Calculations on NaNpCO5(100) surface in Pmn21 (thickness t = 4.9 Å) with r2SCAN meta-GGA yield an ionization potential of 4.22 eV.